rVV10 gives AsSeCl (C2/m) (at 3 GPa) a lowest Γ-point phonon frequency excluding acoustic modes (imaginary reported as negative) of 68.27 1/cm.